Simulation summary

| crystal | symmetry | system | functional | remark | result |
|---|---|---|---|---|---|
| dissociation of AlCl3* into AlCl2* and Cl* on the Al-terminated Al3Ta(110) surface precovered with 17.2 Al atoms/nm² | - | lateral cell area: 1.4 nm² | r²SCAN+rVV10//rev-vdW-DF2 | the same calculation in rev-vdW-DF2 missed its lab check on clean surfaces' barriers; the saddle has no imaginary mode on a rigid slab | activation energy from the adsorbed reactant 0.42 eV; transition-state energy referenced to the vapour-phase reactant -0.79 eV; coverage-induced shift of the transition-state energy from its clean-surface value, both relative to the gas phase 1.01 eV |
| gas-phase DI channel e⁻ + VCl3(NCO) → 2e⁻ + VCl2(NCO)⁺ + Cl | - | - | CCSD(T)//ωB97X-D3(BJ) | not checked against measurements; some of this molecule's thresholds have a large triples correction | 0 K thermochemical threshold energy 12.01 eV |
| α-cristobalite SiO2(101) with 4.9 single silanols per nm² | - | band of the bend of OH bonded to Ru and Si (mixed with the rock of CH3 bonded to C; one mode per cell) at the reacting site after the step O-H* + Ru(EtCp)(dmpd) → O-Ru(dmpd)* + EtCpH (dmpd = 2,4-dimethylpentadienyl), 1.6 nm² cell | DFT-PBEsol | not checked against measurements; the product may have lower forms; rough, from few k-points | infrared band strength per cell, summed over the two in-plane axes 120 km/mol |
| the reaction Al(CH3CH(CH2)CH3)3I* + ZrI3* → Al(CH3CH(CH2)CH3)2I* + Zr(CH3CH(CH2)CH3)I3* on Al-terminated D023-ZrAl3(110) | - | - | rev-vdW-DF2 | - | d(Al–C) at the transition state for the bond being cleaved 2.90 angstrom; C-Zr separation at the saddle point for the nascent bond 2.51 angstrom; ν‡ (magnitude of the imaginary frequency, fixed slab) 49 cm-1; net Bader charge of the adsorbate at the transition state -1.17 e; change in forward activation energy on including zero-point energy 0.02 eV |
| bulk AgCl | Fm-3m | etch reaction AgCl(s) + CH3OH(g) → Ag(OCH3)(g) + HCl(g) | rev-vdW-DF2//r²SCAN+rVV10 | only r2SCAN+rVV10 has a lab check's verdict | overall reaction energy per atom removed 3.43 eV |
| BH2 on acac-precovered Mo(321) (1.8 acac/nm²) | - | 1.67 nm² cell, acac: acetylacetonate | r²SCAN+rVV10//rev-vdW-DF2 | the same calculation in rev-vdW-DF2 missed its lab check on clean surfaces; the layer has a lower arrangement that the search missed; the clean surface's cell may differ in width | ΔE_ads relative to the clean surface (positive = weaker adsorption) -0.04 eV |
| ordered Hf0.5Zr0.5O2 | Pc | C atom occupying an O lattice site complexed with a Ti atom occupying a Hf lattice site, polar orthorhombic phase, Hf and Zr in alternate (001) planes, charge -1, spin 1/2, on the O site with 2 Hf and 1 Zr at a mean 2.11 Å, about C1 symmetry, nucleus: Ti with 1 C at 1.90 Å and 6 O at 2.06 to 2.42 Å, part of the defect, 1.9 Å from the atom with the most spin | DFT-HSE06 | transition-metal guests' couplings missed their lab check; this charge is never the stable one; the orbital term is left out, and may be large | axial component of the ⁴⁷Ti hyperfine tensor, (A∥ − a_iso)/2 2.20 MHz |
| amorphous Si2N2O terminated with 1.7 NH2, 3.4 OH and 3.4 NH groups per nm² | - | etch step (*O)2Si(OH)2 + H2O(g) → (*O)Si(OH)3 + *OH (H2O breaking the Si-O back bond; once the site has reacted with 1 H2O), reaction site: Si, initial bonds to O: 1.60, 1.63, 1.63 and 1.63 Å, bond broken: 1.60 Å, cell area: 1.18 nm² | rev-vdW-DF2//r²SCAN+rVV10 | not checked against measurements; one patch of a glass that a learned potential made; one site of one small amorphous model; the surface is metastable, as it has a lower form | energy of adsorption before reaction (negative = favourable) -0.77 eV; reaction energy at the most favourable site found (product relative to separated reactants) -1.06 eV |